Calculated properties

monoclinic Sr2YbOsO6 (P2_1/c) | r2SCAN | conduction-band effective mass along b: 8.0 m0 | conduction-band effective mass at 10° from the a axis: 8.8 m0 | electron effective mass at 10° from c*: 9.7 m0
hexagonal C9H14AgN5S3 (P6_3/m) | r2SCAN+rVV10 | effective mass of conduction electrons within the a–b plane: 0.86 m0 | effective electron mass in the c direction: 5.9 m0
C8H19AlCl2N2 (P21) | r2SCAN+rVV10 | conduction-band effective mass along b: 0.85 m0 | effective mass of electrons at an angle of 2° to [101]: 0.93 m0 | effective mass of electrons at an angle of 18° to [10−1]: 1.7 m0
Ba2(O2)F6 (P-1) | r2SCAN | effective mass of electrons at an angle of 2° to [110]: 6.4 m0
NiSn2F6 (P-3) | r2SCAN+U+rVV10 | effective mass of conduction electrons within the a–b plane: 3.9 m0 | effective electron mass in the c direction: 8.0 m0
monoclinic cobalt pyrovanadate (Co2V2O7) (C2/m) | r2SCAN+U | effective mass of electrons at an angle of 12° to [10−1]: 2.3 m0 | effective mass of electrons at an angle of 3° to [101]: 4.2 m0 | conduction-band effective mass along b: 9.3 m0
Rb2CdPuSe4 (P2/m) | r2SCAN+rVV10 | conduction-band effective mass along b: 7.4 m0 | effective mass of electrons at an angle of 2° to [10−1]: 15 m0 | effective mass of electrons at an angle of 7° to [101]: 30 m0
hexagonal Ag2V3PoS6 (P-62m) | r2SCAN | effective mass of conduction electrons within the a–b plane: 6.2 m0 | effective electron mass in the c direction: 0.42 m0
NaOH·4H2O (C2) | r2SCAN+rVV10 | conduction-band effective mass along b: 0.52 m0 | effective mass of electrons at an angle of 3° to [10−1]: 0.54 m0 | electron effective mass at 26° from c*: 0.55 m0
orthorhombic BaGaO(BO3) (Pccn) | r2SCAN | effective electron mass in the c direction: 0.49 m0 | conduction-band effective mass along b: 0.53 m0 | effective electron mass in the a direction: 0.56 m0
triclinic Rb4CoSi2O7 (P-1) | r2SCAN+U | effective mass of electrons at an angle of 25° to [111]: 43 m0
monoclinic YFeF6 (C2/m) | r2SCAN+U+rVV10 | effective electron mass in the a direction: 42 m0
monoclinic LiSr2PuO6 (P2_1/c) | r2SCAN | conduction-band effective mass at 9° from the a axis: 19 m0 | conduction-band effective mass along b: 24 m0 | electron effective mass at 9° from c*: 48 m0
HfTiCo2Bi2 (Pm) | r2SCAN | electron effective mass perpendicular to the ab plane: 1.6 m0 | conduction-band effective mass along b: 1.7 m0 | effective electron mass in the a direction: 1.7 m0
orthorhombic Mn2O(PO4)2 (Pnma) | r2SCAN+U | conduction-band effective mass along b: 1.4 m0 | effective electron mass in the c direction: 2.5 m0
monoclinic KHF (C2/m) | r2SCAN+rVV10 | electron effective mass me* at 5° from c: 0.89 m0 | conduction-band effective mass along b: 1.3 m0 | electron effective mass m* along a direction tilted 5° from the reciprocal axis a*: 2.5 m0
triclinic C24H26N4 (P-1) | r2SCAN+rVV10 | effective mass of electrons at an angle of 8° to [110]: 5.1 m0 | effective mass of electrons at an angle of 20° to [1−10]: 36 m0 | electron effective mass at 17° from c*: 42 m0
trigonal BaPdCr2O8 (P-3) | r2SCAN | effective mass of conduction electrons within the a–b plane: 4.2 m0
tetragonal LiAgCl2 (P-4m2) | r2SCAN | effective mass of conduction electrons within the a–b plane: 0.45 m0 | effective electron mass in the c direction: 0.44 m0
triclinic C32H36FeN4 (P-1) | r2SCAN+rVV10 | conduction-band effective mass at 5° from the a axis: 1.8 m0 | conduction-band effective mass at 8° to the b direction: 11 m0 | electron effective mass at 5° from c*: 36 m0
tetragonal Sr3GeO5 (P4/ncc) | r2SCAN | effective mass of conduction electrons within the a–b plane: 0.42 m0 | effective electron mass in the c direction: 0.40 m0
C6H17Ag2N3O5S2 (P21) | r2SCAN+rVV10 | conduction-band effective mass along b: 0.42 m0 | effective electron mass in the a direction: 22 m0
CaCuV2O7 (P2/c) | r2SCAN | effective electron mass in the c direction: 7.1 m0 | conduction-band effective mass along b: 28 m0
rhombohedral NaRuF6 (R-3) | r2SCAN | effective mass of conduction electrons within the a–b plane: 44 m0
AcAgTeSe (R-3m) | r2SCAN+rVV10 | effective mass of conduction electrons within the a–b plane: 0.26 m0 | effective electron mass in the c direction: 1.1 m0
monoclinic Ho2NBrCl2 (C2/m) | r2SCAN+rVV10 | conduction-band effective mass along b: 0.72 m0 | effective mass of electrons at an angle of 2° to [10−1]: 1.1 m0 | effective mass of electrons at an angle of 25° to [101]: 2.4 m0
Ca3UP4 (P2/c) | r2SCAN | electron effective mass at 5° from c*: 8.2 m0 | conduction-band effective mass at 5° from the a axis: 9.2 m0 | conduction-band effective mass along b: 13 m0
triclinic AgPbH2Cl8 (P-1) | r2SCAN+rVV10 | electron effective mass at 2° from c*: 6.9 m0 | effective mass of electrons at an angle of 7° to [1−10]: 46 m0
monoclinic IrO(Se2O5)(SeO3) (Cc) | r2SCAN+rVV10 | effective mass of electrons at an angle of 10° to [101]: 2.4 m0 | conduction-band effective mass along b: 7.8 m0 | effective mass of electrons at an angle of 15° to [10−1]: 11 m0
KBeAlH6 (P312) | r2SCAN | effective mass of conduction electrons within the a–b plane: 0.82 m0 | effective electron mass in the c direction: 0.34 m0
tetragonal Ra2TeSe2 (I4/mmm) | r2SCAN+rVV10 | effective mass of conduction electrons within the a–b plane: 1.1 m0 | effective electron mass in the c direction: 0.29 m0
tetragonal beryllium phosphide (Be3P2) (P4_2/nmc) | r2SCAN | effective mass of conduction electrons within the a–b plane: 0.24 m0 | effective electron mass in the c direction: 0.70 m0